## SnGeO2 (space group Pc, No. 7), (010) biaxial strain, ε = -0.5%
HSE results
strong-absorption onset (α = 10 μm⁻¹): 3.650 eV
optical reflectance for 589 nm light: 18.70 %
real refractive index (589 nm): 2.524
Im(ñ) at 589 nm: 0.000
real refractive index (193 nm): 1.763
Im(ñ) at 193 nm: 1.300